* HfZrTi$_{2}$NbN$_{5}$ (#44), +2% uniaxial strain along [010]: r²SCAN longest distance from Hf to its first shell of neighbours 2.256 Å, mean transverse strain -0.328 %
* Al2AsSb (P3m1), -3% biaxial strain in the (0001) plane: GW (G0W0 from PBE) calculated band gap 1.0 eV
* MgScPtSi (#186): PET-MAD-S 1.6 (machine-learned potential) volume 17 Å³ per atom
* GaAlP$_{2}$ (#156), at 0.5 GPa: SevenNet-l3i5+D3(BJ) (machine-learned potential) volume 20 Å³ per atom
* Cd3Hg3Zn2Se8 (Cmm2), +2.4% biaxial strain in the (001) plane: GGA-PBEsol volume 27 Å³ per atom
* Sc2CuSiN4 (P-6m2): PET-OMAD-S (machine-learned potential) lowest optical phonon at the zone centre (negative if imaginary) 118.1 cm⁻¹
* CdHg4S5 (I-4m2): SevenNet-0+D3(BJ) (machine-learned potential) volume 26 Å³ per atom
* CdZnTe2 (P-4m2), -1.2% biaxial strain in the (110) plane: GGA-PBEsol lowest optical phonon at the zone centre (negative if imaginary) 40.57 cm⁻¹